Calculated properties

| Crystal | Functional | Remark | Result |
|---|---|---|---|
| reaction Mo(C6H6)2* + O* → Mo(C6H6)* + cyclo[CH(O)CHCHCHCHCH]* on Mo(321) | harmonic transition-state theory on r2SCAN+rVV10//rev-vdW-DF2 | the same calculation in rev-vdW-DF2 missed its lab check on barriers; a much lower path may exist; only an estimate, as no saddle converged | log₁₀(k1/s⁻¹), forward step, per site with θ = 1 for each adsorbed reactant, T = 200 °C -9.5; log₁₀(k1/s⁻¹), forward step, per site with θ = 1 for each adsorbed reactant, T = 300 °C -5.5; log₁₀(k1/s⁻¹), forward step, per site with θ = 1 for each adsorbed reactant, T = 400 °C -2.7; log10 of the site-normalized backward rate constant in s⁻¹ at unit coverages, 300 °C -1.2 |
| reaction Ru(EtCp)* → Ru* + (EtCp)* on Ru(0001) | harmonic transition-state theory on optB88-vdW//rev-vdW-DF2 | the same calculation in rev-vdW-DF2 missed its lab check on barriers; DFT didn't follow the whole path | log10(k1/s⁻¹), forward step, T = 200 °C 1.2; log10(k1/s⁻¹), forward step, T = 300 °C 3.1; log10(k1/s⁻¹), forward step, T = 400 °C 4.4; log10 of the site-normalized backward rate constant in s⁻¹ at unit coverages, 300 °C 4.5 |